C<sub>2</sub>H<sub>13</sub>B<sub>11</sub>KNO (C2/m); r²SCAN+rVV10; isochoric specific heat at 298 K 1.19 J/(g K)
Mn<sub>2</sub>CaO<sub>4</sub> (Pbcm); r²SCAN+U; isochoric specific heat at 298 K 0.629 J/(g K)